First-principles data

| Compound | System | Functional | Remark | Result |
|---|---|---|---|---|
| atomic N adsorbed on GaN(10-10), with one F on each top Ga and one H on each top N | coverage of 1.01 nm⁻² | r²SCAN+rVV10 | at best metastable, as a reacted form is lower in r2SCAN+rVV10; a bond of the surface opens | shortest N_ads–Ga_surf bond distance 1.86 angstrom; d(N_ads–N_surf), shortest 1.38 angstrom |
| atomic N adsorbed on GaAs(100)-(2×2), ending in As-S pairs | coverage of 0.78 nm⁻² | r²SCAN+rVV10 | - | shortest N_ads–Ga_surf bond distance 1.96 angstrom; shortest N_ads–As_surf bond distance 1.80 angstrom |